Calculated properties

Within HISS, O vacancy decorated with 2 H atoms near the amorphous Al2O3/amorphous InGaZn4O7 interface (5.2 Å from interface 1 on the amorphous Al2O3 side) (remark: one site in one model; shallow levels aren't counted; the passivant doesn't stay bonded at the defect; includes a wider rearrangement of the stack) is found to have a stable charge with the Fermi level at the VBM of amorphous InGaZn4O7 of 4 e and a stable charge with the Fermi level at the CBM of amorphous InGaZn4O7 of 2 e.

an O vacancy with added 2 H near the interface of amorphous HfO2 on amorphous InGaZn4O7 (0.6 Å into the amorphous InGaZn4O7 from interface 1) was studied in HISS (remark: one site in one model; shallow levels aren't counted; the passivant doesn't stay bonded at the defect; a nearby site is lower; a lower state of another sort isn't counted), where its stable charge with the Fermi level at the VBM of amorphous InGaZn4O7 equals 4 e and its stable charge with the Fermi level at the CBM of amorphous InGaZn4O7 equals 2 e.